compound  symmetry  method  remark  result  expt.
TiB3O6  Pnma  DFT-r2SCAN  -  largest atomic moment 0.42 μB; magnetisation 0.00 T; lead of parallel spins over the best other order -51 meV per magnetic atom  -
TlO2  I4/mmm  DFT-r2SCAN  -  largest atomic moment 0.55 μB; size of the spin polarisation at Fermi level 0.00 %  -
LuNb4Se8  P6_3/mmc  r²SCAN+rVV10  the magnetic order is undecided  largest atomic moment 0.08 μB; magnetisation 0.02 T; size of the spin polarisation at Fermi level 20 %  -
NiSc3O6  P-1  DFT-r2SCAN  the magnetic order is undecided  largest atomic moment 0.87 μB; magnetisation 0.10 T; lead of parallel spins over the best other order 1 meV per magnetic atom  -
quadruple perovskite NaCu3Ru4O12  -  DFT-r2SCAN  -  largest atomic moment 1.05 μB; magnetisation 0.35 T; size of the spin polarisation at Fermi level 100 %  -
CrMoO4  I41md  r²SCAN+U  -  largest atomic moment 2.42 μB; magnetisation 0.73 T; lead of parallel spins over the best other order 18.2 meV per magnetic atom  -
PbNi3O4  P4/nmm  r²SCAN+U  -  largest atomic moment 1.64 μB; magnetisation 0.00 T; lead of parallel spins over the best other order -97 meV per magnetic atom  -
GeV2F12  R-3  r²SCAN+U+rVV10  the magnetic order is undecided  largest atomic moment 0.73 μB; magnetisation 0.13 T; lead of parallel spins over the best other order 0.0 meV per magnetic atom  -
MgCr2O4  Fd-3m  r²SCAN+U  -  largest atomic moment 2.44 μB; magnetisation 0.00 T; lead of parallel spins over the best other order -26 meV per magnetic atom  ordered moment = 2.63 μB (for Cr, 4.2 K)
Sc2CoAl3  P6_3/mmc  DFT-r2SCAN  -  largest atomic moment 0.61 μB; magnetisation 0.03 T; size of the spin polarisation at Fermi level 7 %  -
ThFeGe2  P2_1/m  DFT-r2SCAN  -  largest atomic moment 1.94 μB; magnetisation 0.00 T; size of the spin polarisation at Fermi level 0.00 %; lead of parallel spins over the best other order -51 meV per magnetic atom  -
NiGa2S4  P-3m1  r²SCAN+rVV10  -  largest atomic moment 1.41 μB; magnetisation 0.00 T; lead of parallel spins over the best other order -10 meV per magnetic atom  -
InVO3  Pnma  r²SCAN+U  the magnetic order is undecided  largest atomic moment 1.53 μB; magnetisation 0.00 T; lead of parallel spins over the best other order -1 meV per magnetic atom  -
Ba8Cu4(NO4)(AsO4)7  Pm  r²SCAN+U  -  largest atomic moment 0.71 μB; magnetisation 0.00 T; lead of parallel spins over the best other order -10 meV per magnetic atom  -
LiFeO2  Cmc2_1  DFT-HSE06  -  largest atomic moment 4.03 μB; magnetisation 1.59 T  LiFeO2 (tetragonal, I41/amd): ordered moment = 4.5 μB (for Fe, 77 K)
V3O  P4/nmm  DFT-r2SCAN  -  largest atomic moment 1.68 μB; magnetisation 0.00 T; size of the spin polarisation at Fermi level 0.00 %  -
Al3VO6  P-1  r²SCAN+U  -  largest atomic moment 1.49 μB; magnetisation 0.00 T; lead of parallel spins over the best other order -46 meV per magnetic atom  -
PdPt4  R-3m  DFT-r2SCAN  the magnetic order is undecided  largest atomic moment 0.34 μB; magnetisation 0.22 T; size of the spin polarisation at Fermi level 22 %; lead of parallel spins over the best other order 2 meV per magnetic atom  -
GdY2Sc2ZrO8(O2)2  Cm  PBE0  -  largest atomic moment 6.85 μB; magnetisation 0.00 T; lead of parallel spins over the best other order -1 meV per magnetic atom  -
Pb2Os2O7  Fd-3m  DFT-r2SCAN  -  largest atomic moment 0.92 μB; magnetisation 0.00 T; lead of parallel spins over the best other order -100 meV per magnetic atom  -
LuMn23Co24  I4/mmm  DFT-r2SCAN  -  largest atomic moment 3.14 μB; magnetisation 1.95 T; size of the spin polarisation at Fermi level 79 %; lead of parallel spins over the best other order 10 meV per magnetic atom  -
Gd2V2O2Se3  P3m1  DFT-r2SCAN  -  largest atomic moment 6.86 μB; magnetisation 0.00 T; lead of parallel spins over the best other order -77 meV per magnetic atom  -
Ti3Pd5In  P4/mmm  DFT-r2SCAN  -  largest atomic moment 1.18 μB; magnetisation 0.00 T; size of the spin polarisation at Fermi level 0.00 %; lead of parallel spins over the best other order -116 meV per magnetic atom  -
RbNi15N3  Cmmm  DFT-r2SCAN  the magnetic order is undecided  largest atomic moment 0.84 μB; magnetisation 0.30 T; size of the spin polarisation at Fermi level 66 %; lead of parallel spins over the best other order 0.0 meV per magnetic atom  -